Calculated properties

We ran GW (G0W0@PBE) on a substitutional S impurity at the Se site (5-fold site) in SrYAgSe3 (Cmcm) (substitution level 1/18) and found that its computed largest energy gap near the Fermi level is 2.289 eV and its computed E_gap (HOMO-LUMO) is 2.289 eV.

We ran TASK on a substitutional Br impurity at the Se site (4-fold site) in CaCr2Se4 (P2/m) (substitution level 1/16) and found that its total magnetic moment per cell is 25 Bohr magnetons and its maximum local spin moment is 3.436 Bohr magnetons.

We ran PBEsol on V3B3C (Cmcm) and found that its lowest optical phonon frequency at Γ (imaginary shown as negative) is 143.0 1/cm.

We ran PBEsol on a substitutional Se impurity at the Cl site in a sheet of ordered In0.5Al0.5Cl3 (substitution level 1/24) (remark: doubtful) and found that its computed largest energy gap near the Fermi level is 2.390 eV.

We ran PBEsol on a neutral interstitial O atom in CdZnSnSe4 (I-4) (35-site supercell, all Δμ = 0 relative to the elemental phases) and found that its E_f is -0.29 eV.

We ran revPBE0 on a substitutional S impurity at the O site (site 1 of 6) in Y4Zr3O12 (P-1) (substitution level 1/24) and found that its computed largest energy gap near the Fermi level is 5.798 eV and its computed E_gap (HOMO-LUMO) is 5.798 eV.

We ran r²SCAN+D4 on a 2D form of Ga6Te5Se (Cm) (2 ML) (remark: doubtful) and found that its EA is 3.54 eV.

We ran DD-RSH-CAM+SOC on a neutral O vacancy (site 8 of 8) in Cd4Sn5GeO16 (P-1) (26-atom cell) and found that its computed largest energy gap near the Fermi level is 2.791 eV and its computed E_gap (HOMO-LUMO) is 2.791 eV.